Within PET-OMat-S (machine-learned potential), the (10-10) face of kotulskite (palladium monotelluride) (P63/mmc) (7.2-Å-thick slab) is found to have a surface energy of 0.33 J/m². The (110) face of Pt-Au compound PtAu (P4/nmm) (7.9-Å-thick slab) was studied in WC (remark: doubtful: it includes the strain energy of another functional's geometry), where its surface energy equals 1.94 J/m². Within hybrid DFT (HSE06), the (100) surface of PdNiP (P4/nmm) (7.1 Å film) (remark: doubtful: it includes the strain energy of another functional's geometry) is found to have a surface energy of 0.90 J/m². The (010) face of calcium aluminum bismuth oxide (Ca2AlBiO6) (P21/c) (5.6-Å-thick slab) was studied in DFT-LDA (remark: doubtful: it includes the strain energy of another functional's geometry), where its surface energy equals 1.32 J/m².